Relaxed structures from a DFT study of Si2H6 adsorbed on Mo(321) precovered with 1.8 acac per nm²

They can include metastable forms and reference structures, such as a clean host or a free molecule. Learned potentials proposed many of the starting structures, and made any amorphous part.

A slab (C15H27Mo99O6Si2), relaxed in rev-vdW-DF2 with the first 45 atoms held:
149
Lattice="13.6343 0 0 -5.9991 12.2436 0 0 0 27.5" pbc="T T F"
Mo 0 0 6
Mo 2.363 1.36 6
Mo 4.727 2.721 6
Mo 7.09 4.081 6
Mo 9.453 5.442 6
Mo -1.818 6.802 6
Mo 0.545 8.162 6
Mo 2.909 9.523 6
Mo 5.272 10.883 6
Mo 9.271 0.291 6.841
Mo 11.635 1.652 6.841
Mo 0.364 3.012 6.841
Mo 2.727 4.373 6.841
Mo 5.09 5.733 6.841
Mo 7.453 7.093 6.841
Mo -3.818 8.454 6.841
Mo -1.454 9.814 6.841
Mo 0.909 11.175 6.841
Mo 4.908 0.583 7.683
Mo 7.272 1.943 7.683
Mo 9.635 3.304 7.683
Mo -1.636 4.664 7.683
Mo 0.727 6.025 7.683
Mo 3.09 7.385 7.683
Mo 5.454 8.745 7.683
Mo 7.817 10.106 7.683
Mo -3.454 11.466 7.683
Mo 0.545 0.875 8.525
Mo 2.909 2.235 8.525
Mo 5.272 3.595 8.525
Mo 7.635 4.956 8.525
Mo 9.998 6.316 8.525
Mo -1.272 7.677 8.525
Mo 1.091 9.037 8.525
Mo 3.454 10.397 8.525
Mo 5.817 11.758 8.525
Mo 9.817 1.166 9.366
Mo 12.18 2.526 9.366
Mo 0.909 3.887 9.366
Mo 3.272 5.247 9.366
Mo 5.636 6.608 9.366
Mo 7.999 7.968 9.366
Mo -3.272 9.328 9.366
Mo -0.909 10.689 9.366
Mo 1.454 12.049 9.366
Mo 3.088 0.109 10.23
Mo 5.452 1.475 10.209
Mo 7.811 2.837 10.198
Mo 10.177 4.193 10.219
Mo -1.083 5.549 10.224
Mo 1.271 6.92 10.224
Mo 3.629 8.279 10.224
Mo 5.993 9.639 10.232
Mo -5.275 11.001 10.225
Mo 3.464 3.119 11.019
Mo -0.706 8.575 11.04
Mo 3.997 11.284 11.048
Mo 12.375 0.418 11.069
Mo 1.1 1.772 11.056
Mo 5.832 4.491 11.065
Mo 8.205 5.866 11.059
Mo -3.06 7.221 11.071
Mo 1.643 9.939 11.075
Mo 7.987 0.682 11.859
Mo 10.343 2.054 11.86
Mo -0.911 3.413 11.883
Mo 1.459 4.76 11.908
Mo 3.811 6.133 11.892
Mo 6.175 7.486 11.859
Mo 8.55 8.858 11.884
Mo -2.719 10.193 11.862
Mo -0.363 11.585 11.939
Mo 3.647 0.999 12.719
Mo 6.565 10.482 12.745
Mo 6.015 2.343 12.769
Mo 8.385 3.672 12.753
Mo 10.747 5.033 12.757
Mo -0.534 6.398 12.782
Mo 1.85 7.766 12.758
Mo 4.202 9.12 12.788
Mo -4.669 11.866 12.767
Mo 12.883 1.296 13.505
Mo 3.995 3.96 13.534
Mo 6.366 5.351 13.452
Mo 8.68 6.707 13.471
Mo -2.588 8.062 13.474
Mo 4.517 12.192 13.517
Mo 1.633 2.709 13.589
Mo -0.222 9.426 13.552
Mo 2.168 10.873 13.57
Mo 6.241 0.215 14.318
Mo 8.501 1.612 14.306
Mo 1.956 5.719 14.286
Mo 4.414 6.901 14.329
Mo 6.723 8.287 14.288
Mo -4.474 9.749 14.284
H 3.92 10.441 14.28
Mo 10.884 2.944 14.365
Mo -0.371 4.318 14.38
Mo -2.202 10.984 14.367
H -0.271 0.757 15.27
C 2.966 3.333 15.594
H 5.539 7.776 15.627
O 1.405 11.039 15.557
Si 6.037 12.107 15.572
C 3.949 4.435 15.741
C 0.751 9.804 15.675
O 3.447 5.754 15.835
H 3.378 2.375 15.934
O 9.56 2.48 15.941
C 1.5 3.435 15.853
O -1.834 4.037 15.908
O 0.977 4.749 15.936
H 2.592 8.698 15.942
H -4.886 10.645 15.931
O -1.168 12.217 15.872
Si 7.213 10.099 16.045
C -0.651 9.844 16.058
H 1.119 7.788 16.386
C 1.595 8.781 16.404
C -1.452 10.982 16.418
H 5.522 3.177 16.491
H 5.914 4.92 16.521
H -1.027 8.906 16.478
C 5.112 4.18 16.674
H 1.367 1.519 16.839
H 11.577 0.529 16.862
H -0.094 2.512 17.022
C 1.003 2.547 16.977
H -1.563 6.436 16.969
C 11.394 4.439 17.095
C 9.451 2.873 17.192
H 7.388 2.383 17.445
H 1.726 9.088 17.459
H 7.235 9.77 17.521
H -3.181 11.71 17.479
C -2.359 10.991 17.613
C 10.301 3.842 17.729
H 4.773 4.248 17.725
C -1.497 5.59 17.679
H -0.425 5.358 17.779
H -2.79 9.995 17.784
H 1.385 2.929 17.943
H 8.517 1.135 17.991
C 8.351 2.225 17.961
H -1.791 11.284 18.514
H -1.913 5.892 18.647
H 10.081 4.178 18.742
H 8.283 2.612 18.984

A slab (C15H27Mo99O6Si2), relaxed in rev-vdW-DF2 with the first 45 atoms held:
149
Lattice="13.6343 0 0 -5.9991 12.2436 0 0 0 27.5" pbc="T T F"
Mo 0 0 6
Mo 2.363 1.36 6
Mo 4.727 2.721 6
Mo 7.09 4.081 6
Mo 9.453 5.442 6
Mo -1.818 6.802 6
Mo 0.545 8.162 6
Mo 2.909 9.523 6
Mo 5.272 10.883 6
Mo 9.271 0.291 6.841
Mo 11.635 1.652 6.841
Mo 0.364 3.012 6.841
Mo 2.727 4.373 6.841
Mo 5.09 5.733 6.841
Mo 7.453 7.093 6.841
Mo -3.818 8.454 6.841
Mo -1.454 9.814 6.841
Mo 0.909 11.175 6.841
Mo 4.908 0.583 7.683
Mo 7.272 1.943 7.683
Mo 9.635 3.304 7.683
Mo -1.636 4.664 7.683
Mo 0.727 6.025 7.683
Mo 3.09 7.385 7.683
Mo 5.454 8.745 7.683
Mo 7.817 10.106 7.683
Mo -3.454 11.466 7.683
Mo 0.545 0.875 8.525
Mo 2.909 2.235 8.525
Mo 5.272 3.595 8.525
Mo 7.635 4.956 8.525
Mo 9.998 6.316 8.525
Mo -1.272 7.677 8.525
Mo 1.091 9.037 8.525
Mo 3.454 10.397 8.525
Mo 5.817 11.758 8.525
Mo 9.817 1.166 9.366
Mo 12.18 2.526 9.366
Mo 0.909 3.887 9.366
Mo 3.272 5.247 9.366
Mo 5.636 6.608 9.366
Mo 7.999 7.968 9.366
Mo -3.272 9.328 9.366
Mo -0.909 10.689 9.366
Mo 1.454 12.049 9.366
Mo 3.09 0.108 10.234
Mo 5.452 1.473 10.21
Mo 7.813 2.838 10.196
Mo 10.174 4.196 10.216
Mo -1.083 5.547 10.224
Mo 1.267 6.92 10.222
Mo 3.628 8.279 10.22
Mo 5.997 9.64 10.23
Mo -5.272 11 10.227
Mo 3.461 3.115 11.02
Mo -0.706 8.576 11.043
Mo 4.001 11.288 11.037
Mo 12.368 0.417 11.065
Mo 1.099 1.771 11.058
Mo 5.834 4.487 11.065
Mo 8.206 5.869 11.061
Mo -3.06 7.225 11.07
Mo 1.643 9.939 11.088
Mo 7.989 0.687 11.86
Mo 10.341 2.06 11.864
Mo -0.914 3.419 11.879
Mo 1.459 4.757 11.91
Mo 3.809 6.123 11.889
Mo 6.168 7.486 11.859
Mo 8.548 8.864 11.889
Mo -2.716 10.198 11.868
Mo -0.359 11.582 11.947
Mo 3.652 0.999 12.723
Mo 6.538 10.476 12.745
Mo 6.013 2.347 12.77
Mo 8.381 3.677 12.759
Mo 10.749 5.036 12.757
Mo -0.532 6.398 12.783
Mo 1.852 7.765 12.758
Mo 4.198 9.13 12.762
Mo -4.678 11.867 12.771
Mo 12.878 1.305 13.504
Mo 4.002 3.96 13.534
Mo 6.367 5.351 13.456
Mo 8.679 6.705 13.468
Mo -2.577 8.069 13.474
Mo 2.191 10.843 13.545
Mo 4.474 12.191 13.502
Mo 1.635 2.715 13.595
Mo -0.238 9.406 13.576
Mo 6.268 0.208 14.325
Mo 8.475 1.629 14.317
Mo 1.955 5.718 14.285
Mo 4.408 6.917 14.32
Mo 6.701 8.288 14.282
Mo -4.482 9.752 14.278
Mo 10.883 2.956 14.374
Mo -0.373 4.317 14.381
Mo -2.214 10.994 14.371
H -0.115 0.726 15.141
H 4.357 11.692 15.271
O 1.341 10.909 15.481
Si 6.049 12.179 15.539
C 2.968 3.335 15.597
H 5.532 7.766 15.629
C 3.952 4.435 15.739
C 0.639 9.703 15.693
O 3.449 5.754 15.826
H 3.38 2.377 15.938
C 1.501 3.436 15.851
O -1.843 4.056 15.913
O 0.976 4.752 15.935
H 2.45 8.554 15.935
H -4.946 10.681 15.899
O -1.17 12.226 15.864
O 9.554 2.486 15.95
Si 7.158 10.136 16
C -0.73 9.841 16.147
C 1.475 8.68 16.431
C -1.486 11.014 16.444
H 5.524 3.179 16.49
H 5.919 4.923 16.512
H 0.969 7.702 16.458
H -1.151 8.933 16.587
C 5.117 4.184 16.67
H 11.694 0.675 16.815
H 1.366 1.518 16.831
H -0.101 2.504 17
C 0.996 2.545 16.968
H -1.533 6.428 17.031
C 11.403 4.434 17.113
C 9.447 2.883 17.2
H -3.262 11.797 17.385
H 7.376 2.429 17.458
H 1.655 9.012 17.472
H 7.159 9.811 17.479
C -2.449 11.086 17.593
C 10.306 3.839 17.743
H 4.779 4.256 17.722
C -1.469 5.562 17.717
H -0.399 5.316 17.801
H -2.89 10.101 17.799
H 1.365 2.925 17.939
H 8.485 1.157 17.993
C 8.338 2.251 17.968
H -1.922 11.43 18.502
H -1.873 5.843 18.697
H 10.093 4.165 18.76
H 8.279 2.632 18.994

A slab (C15H27Mo99O6Si2), relaxed in rev-vdW-DF2 with the first 45 atoms held:
149
Lattice="13.6343 0 0 -5.9991 12.2436 0 0 0 27.5" pbc="T T F"
Mo 0 0 6
Mo 2.363 1.36 6
Mo 4.727 2.721 6
Mo 7.09 4.081 6
Mo 9.453 5.442 6
Mo -1.818 6.802 6
Mo 0.545 8.162 6
Mo 2.909 9.523 6
Mo 5.272 10.883 6
Mo 9.271 0.291 6.841
Mo 11.635 1.652 6.841
Mo 0.364 3.012 6.841
Mo 2.727 4.373 6.841
Mo 5.09 5.733 6.841
Mo 7.453 7.093 6.841
Mo -3.818 8.454 6.841
Mo -1.454 9.814 6.841
Mo 0.909 11.175 6.841
Mo 4.908 0.583 7.683
Mo 7.272 1.943 7.683
Mo 9.635 3.304 7.683
Mo -1.636 4.664 7.683
Mo 0.727 6.025 7.683
Mo 3.09 7.385 7.683
Mo 5.454 8.745 7.683
Mo 7.817 10.106 7.683
Mo -3.454 11.466 7.683
Mo 0.545 0.875 8.525
Mo 2.909 2.235 8.525
Mo 5.272 3.595 8.525
Mo 7.635 4.956 8.525
Mo 9.998 6.316 8.525
Mo -1.272 7.677 8.525
Mo 1.091 9.037 8.525
Mo 3.454 10.397 8.525
Mo 5.817 11.758 8.525
Mo 9.817 1.166 9.366
Mo 12.18 2.526 9.366
Mo 0.909 3.887 9.366
Mo 3.272 5.247 9.366
Mo 5.636 6.608 9.366
Mo 7.999 7.968 9.366
Mo -3.272 9.328 9.366
Mo -0.909 10.689 9.366
Mo 1.454 12.049 9.366
Mo 3.092 0.113 10.214
Mo 5.451 1.484 10.213
Mo 7.807 2.842 10.206
Mo 10.185 4.19 10.224
Mo -1.079 5.551 10.236
Mo 1.27 6.914 10.224
Mo 3.628 8.277 10.213
Mo 5.993 9.639 10.226
Mo -5.274 10.998 10.221
Mo 1.088 1.763 11.043
Mo -0.707 8.574 11.037
Mo 3.989 11.29 11.044
Mo 12.368 0.416 11.059
Mo 3.464 3.139 11.058
Mo 5.821 4.497 11.084
Mo 8.211 5.865 11.065
Mo -3.053 7.213 11.073
Mo 1.643 9.942 11.063
Mo 6.177 7.488 11.849
Mo 7.981 0.693 11.862
Mo 10.341 2.059 11.866
Mo -0.891 3.418 11.918
Mo 1.479 4.762 11.911
Mo 3.803 6.143 11.896
Mo 8.557 8.845 11.879
Mo -2.712 10.183 11.852
Mo -0.361 11.595 11.93
Mo 3.653 0.978 12.71
Mo 1.844 7.795 12.745
Mo 6.56 10.482 12.739
Mo -4.67 11.822 12.743
Mo 5.998 2.355 12.786
Mo 8.375 3.679 12.762
Mo 10.754 5.033 12.773
Mo -0.493 6.386 12.801
Mo 4.187 9.139 12.759
Mo 12.855 1.264 13.496
Mo 1.651 2.518 13.494
Mo 6.341 5.387 13.453
Mo 8.687 6.717 13.473
Mo -2.582 8.054 13.469
Mo -0.204 9.44 13.539
Mo 4.504 12.191 13.506
Mo 3.961 3.974 13.641
Mo 2.144 10.883 13.59
Mo 6.212 0.237 14.317
Mo 8.495 1.64 14.308
Mo -0.314 4.256 14.336
Mo 1.999 5.736 14.312
Mo 4.391 7.001 14.306
Mo 6.727 8.338 14.267
Mo -4.465 9.757 14.286
H 3.899 10.445 14.269
Mo 10.904 2.965 14.371
Mo -2.181 10.958 14.373
H 1.46 1.367 15.21
H 13.199 0.824 15.333
C 2.421 3.392 15.559
H 5.442 8.014 15.56
O 1.444 11.147 15.59
Si 5.979 12.048 15.582
C 0.851 9.888 15.674
O 1.362 4.327 15.774
O 9.579 2.507 15.935
O -1.687 3.896 15.939
H -4.867 10.662 15.937
O -1.181 12.192 15.89
C 2.033 1.991 15.974
C 3.767 3.775 15.975
O 3.393 6.148 15.967
H 2.732 8.862 15.998
C -0.574 9.836 15.983
Si 7.239 10.095 16.061
H 2.918 1.391 16.218
C 4.211 5.085 16.204
H 4.42 2.971 16.321
H 1.287 7.886 16.378
H -0.899 8.87 16.382
C 1.717 8.898 16.42
C -1.425 10.929 16.401
H 1.329 2.042 16.823
H 11.462 0.429 16.87
H 6.178 4.572 16.915
H 5.834 6.324 16.933
C 5.402 5.33 17.092
C 9.547 2.798 17.217
C -1.974 4.138 17.2
H -0.986 6.01 17.364
H 7.447 2.517 17.481
H 1.791 9.205 17.481
H 7.27 9.755 17.535
C -2.263 10.862 17.643
H -3.116 11.553 17.589
C 10.524 3.599 17.813
H -2.652 9.845 17.791
H 8.436 1.11 17.894
H -0.001 4.637 17.87
C -1.024 5.045 17.904
C 8.395 2.212 17.959
H 5.076 5.256 18.146
H -1.655 11.133 18.527
H 10.39 3.825 18.87
H -1.323 5.223 18.943
H 8.386 2.512 19.014

A slab (C15H27Mo99O6Si2), relaxed in rev-vdW-DF2 with the first 45 atoms held:
149
Lattice="13.6343 0 0 -5.9991 12.2436 0 0 0 30" pbc="T T F"
Mo 0 0 6
Mo 2.363 1.36 6
Mo 4.727 2.721 6
Mo 7.09 4.081 6
Mo 9.453 5.442 6
Mo -1.818 6.802 6
Mo 0.545 8.162 6
Mo 2.909 9.523 6
Mo 5.272 10.883 6
Mo 9.271 0.291 6.841
Mo 11.635 1.652 6.841
Mo 0.364 3.012 6.841
Mo 2.727 4.373 6.841
Mo 5.09 5.733 6.841
Mo 7.453 7.093 6.841
Mo -3.818 8.454 6.841
Mo -1.454 9.814 6.841
Mo 0.909 11.175 6.841
Mo 4.908 0.583 7.683
Mo 7.272 1.943 7.683
Mo 9.635 3.304 7.683
Mo -1.636 4.664 7.683
Mo 0.727 6.025 7.683
Mo 3.09 7.385 7.683
Mo 5.454 8.745 7.683
Mo 7.817 10.106 7.683
Mo -3.454 11.466 7.683
Mo 0.545 0.875 8.525
Mo 2.909 2.235 8.525
Mo 5.272 3.595 8.525
Mo 7.635 4.956 8.525
Mo 9.998 6.316 8.525
Mo -1.272 7.677 8.525
Mo 1.091 9.037 8.525
Mo 3.454 10.397 8.525
Mo 5.817 11.758 8.525
Mo 9.817 1.166 9.366
Mo 12.18 2.526 9.366
Mo 0.909 3.887 9.366
Mo 3.272 5.247 9.366
Mo 5.636 6.608 9.366
Mo 7.999 7.968 9.366
Mo -3.272 9.328 9.366
Mo -0.909 10.689 9.366
Mo 1.454 12.049 9.366
Mo 3.096 0.11 10.222
Mo 5.456 1.476 10.221
Mo 7.807 2.831 10.224
Mo 10.17 4.197 10.214
Mo -1.095 5.553 10.225
Mo 1.266 6.912 10.221
Mo 3.637 8.272 10.211
Mo 6 9.64 10.217
Mo -5.277 11.008 10.225
Mo 5.844 4.497 11.045
Mo 8.191 5.844 11.031
Mo -0.704 8.578 11.049
Mo 1.645 9.924 11.029
Mo 12.386 0.419 11.062
Mo 1.114 1.793 11.072
Mo 3.485 3.14 11.072
Mo -3.074 7.22 11.077
Mo 4.021 11.298 11.072
Mo 10.354 2.056 11.846
Mo 8.002 0.702 11.924
Mo -0.934 3.416 11.885
Mo 1.439 4.787 11.912
Mo 3.821 6.127 11.856
Mo 6.18 7.499 11.915
Mo 8.543 8.868 11.923
Mo -2.725 10.214 11.864
Mo -0.356 11.582 11.925
Mo 3.637 0.966 12.771
Mo 6.019 2.384 12.782
Mo 8.406 3.68 12.762
Mo 10.729 5.042 12.777
Mo -0.545 6.432 12.762
Mo 1.856 7.758 12.759
Mo 4.161 9.138 12.779
Mo 6.567 10.52 12.787
Mo -4.674 11.85 12.785
Mo 12.874 1.288 13.454
Mo 1.571 2.627 13.461
Mo 3.933 4.006 13.459
Mo 8.726 6.657 13.539
Mo -2.563 8.086 13.456
Mo 4.546 12.181 13.464
Mo 6.345 5.419 13.569
Mo -0.19 9.492 13.577
Mo 2.192 10.738 13.552
Mo 6.108 0.337 14.26
Mo 8.618 1.488 14.276
Mo 10.905 2.911 14.324
Mo 2.052 5.658 14.276
Mo 6.624 8.47 14.261
Mo -4.492 9.636 14.279
Mo -2.18 11.04 14.348
Mo -0.398 4.28 14.363
Mo 4.351 6.949 14.356
C 7.601 6.064 15.599
C 1.077 10.169 15.593
C 8.604 7.138 15.743
C 2.09 11.242 15.743
O 7.627 0.335 15.779
C 6.125 6.164 15.82
O 8.148 8.471 15.783
C -0.396 10.284 15.831
O 0.724 5.226 15.897
O 5.583 7.475 15.928
O -0.929 11.598 15.9
O -1.657 3.794 15.967
H 7.992 5.104 15.957
H 1.465 9.211 15.961
H 10.178 5.872 16.487
H -3.065 7.602 16.509
H 4.047 11.709 16.54
H 3.643 9.976 16.56
H 5.931 4.201 16.708
C 9.765 6.871 16.672
C 3.231 10.985 16.701
H -0.685 8.349 16.758
H 4.485 5.219 16.874
C 5.586 5.23 16.888
C -0.923 9.406 16.949
H -2.016 9.504 17.031
C 0.468 5.439 17.174
C -1.643 4.084 17.254
H 1.655 7.209 17.303
H 9.914 3.663 17.533
H 9.437 6.941 17.728
H 2.877 11.087 17.745
C -0.646 4.888 17.814
H 5.926 5.557 17.888
C 1.463 6.292 17.887
H -0.477 9.708 17.915
C 10.876 3.489 18.046
H 2.43 5.767 17.97
H 11.002 2.394 18.11
H -0.747 5.107 18.877
H 1.123 6.562 18.894
H 10.829 3.9 19.061
H 2.482 2.235 20.293
H 2.078 4.611 20.56
H -1.09 2.734 20.707
Si 2.002 3.283 21.24
Si -0.203 2.847 21.904
H 2.902 3.314 22.43
H -0.283 1.572 22.674
H -0.717 3.957 22.762

A slab (C15H27Mo99O6Si2), relaxed in rev-vdW-DF2 with the first 45 atoms held:
149
Lattice="13.6343 0 0 -5.9991 12.2436 0 0 0 30" pbc="T T F"
Mo 0 0 6
Mo 2.363 1.36 6
Mo 4.727 2.721 6
Mo 7.09 4.081 6
Mo 9.453 5.442 6
Mo -1.818 6.802 6
Mo 0.545 8.162 6
Mo 2.909 9.523 6
Mo 5.272 10.883 6
Mo 9.271 0.291 6.841
Mo 11.635 1.652 6.841
Mo 0.364 3.012 6.841
Mo 2.727 4.373 6.841
Mo 5.09 5.733 6.841
Mo 7.453 7.093 6.841
Mo -3.818 8.454 6.841
Mo -1.454 9.814 6.841
Mo 0.909 11.175 6.841
Mo 4.908 0.583 7.683
Mo 7.272 1.943 7.683
Mo 9.635 3.304 7.683
Mo -1.636 4.664 7.683
Mo 0.727 6.025 7.683
Mo 3.09 7.385 7.683
Mo 5.454 8.745 7.683
Mo 7.817 10.106 7.683
Mo -3.454 11.466 7.683
Mo 0.545 0.875 8.525
Mo 2.909 2.235 8.525
Mo 5.272 3.595 8.525
Mo 7.635 4.956 8.525
Mo 9.998 6.316 8.525
Mo -1.272 7.677 8.525
Mo 1.091 9.037 8.525
Mo 3.454 10.397 8.525
Mo 5.817 11.758 8.525
Mo 9.817 1.166 9.366
Mo 12.18 2.526 9.366
Mo 0.909 3.887 9.366
Mo 3.272 5.247 9.366
Mo 5.636 6.608 9.366
Mo 7.999 7.968 9.366
Mo -3.272 9.328 9.366
Mo -0.909 10.689 9.366
Mo 1.454 12.049 9.366
Mo 3.085 0.121 10.226
Mo 5.448 1.483 10.216
Mo 7.823 2.831 10.218
Mo 10.178 4.192 10.219
Mo -1.099 5.558 10.221
Mo 1.269 6.909 10.223
Mo 3.631 8.278 10.219
Mo 6.003 9.623 10.214
Mo -5.272 11.002 10.214
Mo 12.379 0.394 11.029
Mo 8.216 5.853 11.047
Mo -3.073 7.205 11.029
Mo 4.023 11.292 11.041
Mo 1.1 1.787 11.078
Mo 3.472 3.153 11.072
Mo 5.845 4.501 11.07
Mo -0.711 8.588 11.076
Mo 1.661 9.937 11.067
Mo 8.004 0.686 11.863
Mo 10.365 2.049 11.915
Mo -0.924 3.403 11.889
Mo 1.432 4.778 11.884
Mo 3.806 6.153 11.916
Mo 6.186 7.484 11.852
Mo 8.55 8.853 11.913
Mo -2.72 10.23 11.923
Mo -0.355 11.612 11.893
Mo 6.547 10.475 12.745
Mo 3.659 0.985 12.781
Mo 6.032 2.346 12.768
Mo 8.37 3.71 12.769
Mo 10.769 5.058 12.769
Mo -0.526 6.4 12.793
Mo 1.815 7.757 12.77
Mo 4.222 9.152 12.779
Mo -4.721 11.888 12.794
Mo 12.893 1.237 13.547
Mo 1.627 2.671 13.466
Mo 3.949 3.995 13.462
Mo 6.306 5.364 13.457
Mo -2.537 8.028 13.54
Mo -0.183 9.421 13.476
Mo 2.123 10.784 13.458
Mo 8.716 6.772 13.576
Mo 4.516 12.202 13.564
Mo 6.205 0.193 14.219
Mo 8.526 1.541 14.32
Mo 10.847 3.026 14.281
Mo 4.432 7.028 14.27
Mo 6.721 8.317 14.347
Mo -4.625 9.831 14.266
Mo -2.156 10.989 14.265
Mo -0.318 4.187 14.372
Mo 1.971 5.645 14.383
C 11.781 0.585 15.609
C -3.638 7.451 15.613
C 10.307 0.685 15.807
C 12.776 1.659 15.761
O -1.344 2.987 15.845
C 8.516 7.531 15.819
C -2.649 8.536 15.757
O -3.123 9.862 15.804
O 9.766 2.001 15.898
O 3.126 6.596 15.9
O 7.959 8.839 15.922
H 6.171 11.862 15.95
O 0.73 5.214 15.998
H 10.396 6.496 15.973
H 0.734 0.397 16.502
H 1.116 2.133 16.525
H -1.026 7.314 16.478
H -0.703 9.06 16.54
C 0.312 1.395 16.684
H 8.335 5.569 16.709
C -1.479 8.291 16.684
H 4.075 10.974 16.684
H 6.884 6.58 16.882
C 7.985 6.596 16.89
H 2.646 12.02 16.859
C 3.746 12.007 16.872
C 2.87 6.859 17.165
H 3.952 8.688 17.231
C 0.756 5.517 17.279
H -1.335 5.185 17.62
H -0.017 1.454 17.74
H -1.812 8.324 17.74
C 1.764 6.319 17.825
C 3.843 7.769 17.834
H 10.092 0.076 17.874
H 8.331 6.926 17.887
H 4.842 7.302 17.875
C -0.366 4.982 18.105
H -0.296 3.885 18.183
H 1.663 6.569 18.881
H 3.524 8.028 18.851
H -0.359 5.417 19.111
H 4.238 5.993 20.949
H 1.02 4.284 21.086
H 2.522 7.57 21.61
Si 3.262 6.338 22.024
Si 1.765 4.567 22.349
H 2.499 3.331 22.75
H 4.012 6.634 23.281
H 0.775 4.899 23.416

A slab (C15H27Mo99O6Si2), relaxed in rev-vdW-DF2 with the first 45 atoms held:
149
Lattice="13.6343 0 0 -5.9991 12.2436 0 0 0 27.5" pbc="T T F"
Mo 0 0 6
Mo 2.363 1.36 6
Mo 4.727 2.721 6
Mo 7.09 4.081 6
Mo 9.453 5.442 6
Mo -1.818 6.802 6
Mo 0.545 8.162 6
Mo 2.909 9.523 6
Mo 5.272 10.883 6
Mo 9.271 0.291 6.841
Mo 11.635 1.652 6.841
Mo 0.364 3.012 6.841
Mo 2.727 4.373 6.841
Mo 5.09 5.733 6.841
Mo 7.453 7.093 6.841
Mo -3.818 8.454 6.841
Mo -1.454 9.814 6.841
Mo 0.909 11.175 6.841
Mo 4.908 0.583 7.683
Mo 7.272 1.943 7.683
Mo 9.635 3.304 7.683
Mo -1.636 4.664 7.683
Mo 0.727 6.025 7.683
Mo 3.09 7.385 7.683
Mo 5.454 8.745 7.683
Mo 7.817 10.106 7.683
Mo -3.454 11.466 7.683
Mo 0.545 0.875 8.525
Mo 2.909 2.235 8.525
Mo 5.272 3.595 8.525
Mo 7.635 4.956 8.525
Mo 9.998 6.316 8.525
Mo -1.272 7.677 8.525
Mo 1.091 9.037 8.525
Mo 3.454 10.397 8.525
Mo 5.817 11.758 8.525
Mo 9.817 1.166 9.366
Mo 12.18 2.526 9.366
Mo 0.909 3.887 9.366
Mo 3.272 5.247 9.366
Mo 5.636 6.608 9.366
Mo 7.999 7.968 9.366
Mo -3.272 9.328 9.366
Mo -0.909 10.689 9.366
Mo 1.454 12.049 9.366
Mo 3.085 0.122 10.226
Mo 5.448 1.484 10.216
Mo 7.823 2.83 10.217
Mo 10.18 4.192 10.217
Mo -1.097 5.559 10.221
Mo 1.271 6.91 10.222
Mo 3.634 8.278 10.22
Mo 6.004 9.623 10.215
Mo -5.273 11.002 10.216
Mo 12.378 0.394 11.029
Mo 8.217 5.852 11.043
Mo -3.074 7.205 11.025
Mo 4.024 11.292 11.041
Mo 1.099 1.785 11.079
Mo 3.471 3.152 11.073
Mo 5.844 4.503 11.07
Mo -0.711 8.588 11.076
Mo 1.661 9.938 11.067
Mo 8.003 0.686 11.861
Mo 10.363 2.049 11.914
Mo -0.924 3.401 11.887
Mo 1.432 4.778 11.882
Mo 3.807 6.154 11.916
Mo 6.189 7.483 11.855
Mo 8.55 8.853 11.913
Mo -2.722 10.231 11.921
Mo -0.356 11.612 11.894
Mo 6.55 10.473 12.749
Mo 3.656 0.984 12.781
Mo 6.03 2.345 12.767
Mo 8.368 3.711 12.763
Mo 10.769 5.058 12.765
Mo -0.523 6.398 12.788
Mo 1.816 7.756 12.768
Mo 4.222 9.152 12.78
Mo -4.721 11.886 12.796
Mo 12.888 1.24 13.547
Mo 1.626 2.669 13.466
Mo 3.947 3.994 13.463
Mo 6.307 5.362 13.456
Mo -2.536 8.028 13.531
Mo -0.185 9.417 13.475
Mo 2.12 10.784 13.457
Mo 8.72 6.767 13.569
Mo 4.514 12.202 13.563
Mo 6.206 0.198 14.218
Mo 8.522 1.542 14.319
Mo 10.846 3.034 14.278
Mo 4.434 7.031 14.27
Mo 6.723 8.326 14.347
Mo -4.619 9.821 14.272
Mo -2.159 10.985 14.265
Mo -0.321 4.186 14.369
Mo 1.971 5.644 14.381
C 11.759 0.596 15.6
C -3.61 7.426 15.626
C -2.629 8.516 15.748
C 10.287 0.708 15.806
C 12.763 1.665 15.758
O -1.35 2.992 15.844
C 8.545 7.492 15.812
O -3.109 9.841 15.803
O 9.755 2.026 15.892
O 3.126 6.589 15.898
O 7.981 8.797 15.929
H 6.143 11.871 15.942
O 0.72 5.221 15.99
H 10.434 6.47 15.969
H -0.963 7.314 16.397
H 0.714 0.392 16.491
H 1.099 2.125 16.543
H -0.667 9.064 16.474
C -1.425 8.28 16.634
C 0.292 1.388 16.686
H 8.365 5.514 16.67
H 4.016 10.999 16.682
H 6.897 6.504 16.812
C 7.997 6.535 16.855
C 3.714 12.039 16.873
H 2.614 12.08 16.867
C 2.872 6.846 17.164
C 0.742 5.528 17.271
H 3.954 8.676 17.271
H 6.396 10.354 17.477
H -1.349 5.209 17.599
H -0.042 1.433 17.742
H -1.719 8.293 17.701
C 1.755 6.323 17.818
H 4.857 7.269 17.841
C 3.858 7.735 17.841
H 10.072 0.098 17.874
H 8.305 6.851 17.869
C -0.386 5.001 18.093
H -0.322 3.905 18.176
H -3.752 11.307 18.265
H -3.904 8.886 18.574
H 1.656 6.567 18.875
H 3.568 7.961 18.874
Si 6.891 10.311 18.882
Si -4.408 10.212 19.035
H -0.385 5.441 19.097
H 6.294 9.11 19.548
H 6.38 11.525 19.595
H -4.039 10.365 20.478
